Simulation summary

| crystal | space group | case | functional | remark | result | expt. |
|---|---|---|---|---|---|---|
| tetragonal Cd₆InSb | I4/mmm | - | HISS | doubtful | density of states within about 0.2 eV of the Fermi level 0.341 states/eV per atom | - |
| CuAlTe2 | I-42d | -3% biaxial strain in the (001) plane | hybrid DFT (HSE06) | - | strain normal to the (001) plane 3.108 % | - |
| orthorhombic BaO₆PbZr₂ | Amm2 | - | DFT (LDA) | doubtful: it includes the strain energy of another functional's geometry | formation energy -3.23 eV/atom | - |
| orthorhombic RuTa₆W₅ | Immm | - | PBEsol+DMFT | - | largest lasting moment of a d shell in the paramagnet 0.020 μB; largest instantaneous moment of a d shell 1.516 μB; mass enhancement of the quasiparticles 1.010 | - |
| rhombohedral AlGa | R3̄m | - | DFT (r2SCAN) | - | lowest optical phonon at the zone centre (negative if imaginary) 101.6 cm⁻¹ | - |
| δ-H₂Ti | Fm3̄m | - | DFT (LDA) | - | lowest optical phonon at the zone centre (negative if imaginary) 1184 cm⁻¹ | - |
| Ir4ZnGa3 | P4/mmm | - | DFT-PBEsol | - | reflectance at 589 nm 49.14 %; refractive index at 589 nm 3.104; extinction coefficient at 589 nm 2.751; refractive index at 193 nm 2.736; extinction coefficient at 193 nm 1.784 | - |
| hexagonal BrHOSr | P6₃mc | - | DFT-PBEsol | without LO-TO splitting | highest zone-center phonon frequency 3608 cm-1 | - |
| tetragonal Mg₆O₂SiSn | P4/mmm | - | hybrid DFT (HSE06) | doubtful: it includes the strain energy of another functional's geometry | formation energy -1.07 eV/atom | - |
| monoclinic Co₂Fe₂Pt₃ | C2/m | - | DFT-PBEsol | - | mean distance from the Co site to its 12 nearest neighbours 2.635 Å | - |
| orthorhombic LaLuMgO₄ | Aem2 | - | SCAN | - | computed smallest direct gap 4.476 eV | - |
| orthorhombic CoFe | Pnma | - | r²SCAN+rVV10 | - | density of states within about 0.2 eV of the Fermi level 0.620 states/eV per atom; spin polarisation near the Fermi level -58.98 %; largest spin moment on one atom 2.960 μB | CoFe (Pm-3m): ordered moment 2.9 μB (for Fe) |